Within r2SCAN+rVV10, LaSn3S6 (P21/m) is found to have a mass density of 4.78 g/cc.
the Mg-Nb-Rh compound MgNbRh2 (Fm-3m) was studied in r²SCAN (remark: elastically unstable), where its mass density equals 8.76 g/cc.
Within r2SCAN+rVV10, CeTe (Fm-3m) is found to have a mass density of 6.76 g/cc.
BaAsS3 (Pna21) was studied in r2SCAN+rVV10, where its mass density equals 3.90 g/cc.
Within r²SCAN, Cs2Pd4U6S17 (P4/mnc) is found to have a mass density of 6.23 g/cc.
strontium nickel palladium germanide (Sr2NiPd4Ge3) (P-4m2) was studied in r²SCAN, where its mass density equals 7.57 g/cc.
In the lab, CoF3 (phase not stated) shows a density of 3.88 g/cm³ (hexagonal crystals). cobalt fluoride (CoF3) (P4/mbm) was studied in r2SCAN+U, where its mass density equals 3.48 g/cc.
Within r²SCAN, MnIr3Al4 (Pmmm) is found to have a mass density of 11.4 g/cc.
Within r²SCAN, barium palladium fluoride (BaPdF5) (C2/c) (remark: elastically unstable) is found to have a mass density of 5.45 g/cc.
Experimentally, Ca(BH4)2 (phase not stated) has a density of 1.069 g/cm³. α′-Ca(BH4)2 (I-42d) was studied in r²SCAN, where its mass density equals 1.05 g/cc.
Within r2SCAN+U, uranium americium oxide (UAmO4) (R-3m) is found to have a mass density of 11.26 g/cc.
When HoAgSe2 (I41md) is measured, the density is 7.42 g/cm³ (tetragonal, AgYbS2 type, X-ray). HoAgSe2 (I41md) was studied in r²SCAN, where its mass density equals 7.33 g/cc.
Within r²SCAN, strontium manganese indium sulfide (Sr2MnInS5) (Cmc2_1) is found to have a mass density of 3.92 g/cc.
the Sc-Fe-Rh compound Sc2FeRh (P4/mmm) was studied in r²SCAN, where its mass density equals 6.17 g/cc.
Within r2SCAN+rVV10, Ge2SeS3 (Cm) is found to have a mass density of 3.32 g/cc.
Within r²SCAN, La2MgIr3Sn4 (P-4m2) is found to have a mass density of 9.88 g/cc.
Within r2SCAN+U, indium vanadium fluoride (In3V2F9) (R-3c) is found to have a mass density of 4.37 g/cc.
Within r2SCAN+rVV10, NbTeSe4 (C2/c) is found to have a mass density of 5.90 g/cc.
Within r²SCAN, the U-Fe-Al compound UFeAl (Amm2) is found to have a mass density of 10.2 g/cc.
magnesium niobium vanadium oxide (MgNbVO6) (P4_2nm) was studied in r²SCAN, where its mass density equals 4.58 g/cc.
chromium nickel arsenide (CrNiAs2) (Pnnm) was studied in r²SCAN, where its mass density equals 6.98 g/cc.
the Ta-V-Mn compound Ta3VMn4 (P4/mmm) was studied in r²SCAN, where its mass density equals 12 g/cc.
Within r2SCAN+U, Sr4Mn3Ge3O15 (P63/m) is found to have a mass density of 4.82 g/cc.
Within r2SCAN+rVV10, hafnium tin fluoride (HfSn2F8) (C2/m) (remark: elastically unstable) is found to have a mass density of 5.15 g/cc.
the Fe-Pt-Cu-Ga compound FePt4CuGa2 (P4/mmm) was studied in r²SCAN (remark: elastically unstable), where its mass density equals 15.2 g/cc.
Within r²SCAN, ordered Ga0.625Al0.375 (C2/m) is found to have a mass density of 5.29 g/cc.
Within r²SCAN, PdAuIn (I4mm) is found to have a mass density of 13.1 g/cc.
ordered PtGe0.25Si0.75 (Pm) was studied in r²SCAN, where its mass density equals 12.6 g/cc.
Within r2SCAN+rVV10, LiH2PO2 (C2/m) is found to have a mass density of 1.64 g/cc.
Within r²SCAN, samarium dysprosium nitride (Sm3DyN4) (Pm-3m) (remark: 4f levels left out) is found to have a mass density of 8.81 g/cc.
Ca4Mg4O(PO4)4F3 (C2) was studied in r²SCAN, where its mass density equals 3.21 g/cc.
Within r²SCAN, the Mg-Ti compound MgTi (P4/nmm) is found to have a mass density of 3.08 g/cc.